First-principles data

Task: estimate the DFT (r2SCAN) result for MgLa2FeO6 in C2/m (remark: doubtful: the run may have ended in a false, metastable or unconverged electronic or spin state).
Answer: distance from iron to the closest atom in its first coordination shell 1.882 Å and maximum first-shell Fe–neighbour separation r_max 1.883 Å

Task: estimate the DFT (PBEsol) result for Fe3Cu5 in P2/m (remark: doubtful).
Answer: distance from iron to the closest atom in its first coordination shell 2.438 Å and maximum first-shell Fe–neighbour separation r_max 2.599 Å

Q: What does hybrid DFT (HSE06) give for NaAgBaFeV2O8 in P3m1 (+1% (0001) biaxial strain) (remark: doubtful: a missing or small moment may come from starting with too little spin, or none)?
A: The distance from iron to the closest atom in its first coordination shell is 2.001 Å and the maximum first-shell Fe–neighbour separation r_max is 2.005 Å.

Q: What does DFT (r2SCAN) give for NaSr2Fe2N3 in C2/c?
A: The distance from iron to the closest atom in its first coordination shell is 1.864 Å and the maximum first-shell Fe–neighbour separation r_max is 1.934 Å.

Q: What does r2SCAN+D3(BJ) give for monoclinic ferrocene (C10H10Fe)?
A: The distance from iron to the closest atom in its first coordination shell is 2.031 Å and the maximum first-shell Fe–neighbour separation r_max is 2.036 Å.

Task: estimate the DFT (PBEsol) result for Fe6CoNi5 in P2/m.
Answer: distance from iron to the closest atom in its first coordination shell 2.465 Å and maximum first-shell Fe–neighbour separation r_max 2.497 Å

Q: What does DFT (r2SCAN) give for austenite (iron) (under uniaxial strain of -1.5% in the [110] direction) (remark: doubtful: the cells may be in different spin or electronic states, so their differences needn't come from the stated change)?
A: The distance from iron to the closest atom in its first coordination shell is 2.446 Å.